Relaxed structures from a DFT study of the aqueous equilibrium [Ge(OH)6]²⁻ + C2H6O2 ⇌ [Ge(C2H4O2)(OH)4]²⁻ + 2 H2O; ligand, in any protonation state: ethylene glycol

They can include metastable forms and fragments. Learned potentials proposed many of the starting structures.

A dissolved species (2 C, 1 Ge, 8 H and 6 O atoms, charge -2, singlet), relaxed in B3LYP-D4 in a continuum of water:
17
pbc="F F F"
Ge 0.844 -0.176 -0.173
O -0.716 0.025 -1.293
C -1.792 0.592 -0.583
C -1.719 0.113 0.871
O -0.379 0.181 1.295
H -2.756 0.3 -1.039
H -1.737 1.702 -0.604
H -2.365 0.738 1.515
H -2.1 -0.93 0.931
O 1.294 1.693 -0.267
O 1.947 -0.37 -1.713
O 2.253 -0.482 1.088
O 0.511 -2.072 -0.124
H 1.197 -2.471 0.428
H 1.986 -1.315 -1.911
H 2.755 0.342 1.157
H 0.778 2.13 0.424

A dissolved species (2 C, 1 Ge, 10 H and 7 O atoms, charge -2, singlet), relaxed in B3LYP-D4 in a continuum of water:
20
pbc="F F F"
Ge 0.814 1.002 0.311
O -0.019 -0.058 -1.084
C -0.393 -1.412 -1.009
C -1.81 -1.626 -0.485
O -1.961 -1.337 0.9
H 0.309 -2 -0.388
H -0.358 -1.847 -2.028
H -2.508 -1.009 -1.087
H -2.092 -2.682 -0.633
O 1.648 2.264 1.48
O 0.211 2.521 -0.678
O 1.309 -0.464 1.423
O -0.822 1.001 1.361
O 2.471 0.861 -0.663
H -1.578 -0.428 1.078
H -0.266 2.17 -1.443
H 2.268 0.317 -1.437
H 2.168 -0.773 1.103
H -1.362 1.734 1.035
H 1.97 1.768 2.245

A dissolved species (2 C, 1 Ge, 6 H and 5 O atoms, charge -2, singlet), relaxed in B3LYP-D4 in a continuum of water:
14
pbc="F F F"
Ge -1.697 0.163 0.587
O -0.019 -0.365 1.148
C 1.048 -0.638 0.248
C 1.66 0.602 -0.395
O 0.875 1.177 -1.428
H 1.841 -1.145 0.826
H 0.725 -1.336 -0.55
H 1.871 1.345 0.402
H 2.629 0.314 -0.837
O -2.224 -1.24 -0.491
O -2.669 0.26 2.005
O -1.516 1.515 -0.49
H -0.064 1.358 -1.073
H -2.46 -2.01 0.048

A dissolved species (2 C, 1 Ge, 8 H and 6 O atoms, charge -2, singlet), relaxed in B3LYP-D4 in a continuum of water:
17
pbc="F F F"
Ge 0.757 -0.221 1.013
O -0.226 -1.08 -0.397
C -1.341 -0.476 -1.013
C -0.983 0.399 -2.212
O -0.362 1.626 -1.865
H -1.931 0.13 -0.296
H -2.017 -1.273 -1.382
H -0.333 -0.192 -2.891
H -1.909 0.628 -2.769
O 1.849 -1.708 0.908
O -0.741 -0.391 2.09
O 1.106 1.282 0.181
O 1.759 0.269 2.636
H 2.519 -1.594 1.598
H -0.491 -0.041 2.959
H 0.262 1.472 -1.051
H 2.082 1.17 2.492

A dissolved species with 12 outer waters (2 C, 1 Ge, 32 H and 18 O atoms, charge -2, singlet), relaxed in B3LYP-D4 in a continuum of water:
53
pbc="F F F"
Ge 0.225 0.446 0.218
O -0.89 0.361 -1.327
C -2.229 0.697 -1.033
C -2.557 0.155 0.359
O -1.448 0.419 1.208
H -2.904 0.258 -1.786
H -2.367 1.796 -1.05
H -3.461 0.64 0.765
H -2.74 -0.933 0.309
O 0.22 2.371 0.188
O 1.811 0.561 -0.839
O 1.136 0.438 1.881
O 0.321 -1.48 0.158
H 0.9 -1.788 0.869
H 2.067 -0.34 -1.087
H 2.014 0.837 1.765
H -0.433 2.694 0.832
O -3.005 -3.26 2.384
H -2.832 -4.027 2.95
H -2.487 -2.514 2.793
O -1.598 -3.425 -0.059
H -0.941 -2.691 0.023
H -2.105 -3.395 0.78
O -0.04 -4.83 -2.909
H 0.495 -5.177 -3.637
H 0.379 -3.961 -2.682
O 0.052 3.656 -2.206
H 0.702 3.121 -2.705
H 0.042 3.208 -1.322
O 1.143 -1.618 3.552
H 1.551 -1.327 4.381
H 1.211 -0.831 2.934
O -1.613 -1.161 3.368
H -1.541 -0.561 2.575
H -0.68 -1.41 3.551
O 2.299 3.943 0.775
H 1.523 3.356 0.538
H 2.444 4.491 -0.01
O 1.888 1.763 -3.223
H 1.91 1.345 -2.314
H 2.811 1.946 -3.452
O 3.796 1.576 0.747
H 3.437 2.488 0.816
H 3.17 1.158 0.105
O -1.797 2.756 2.427
H -1.226 2.765 3.21
H -1.697 1.837 2.051
O 1.115 -2.441 -2.263
H 0.829 -2.138 -1.362
H 0.773 -1.739 -2.865
O 0.007 -0.319 -3.718
H 0.724 0.338 -3.822
H -0.402 -0.052 -2.845
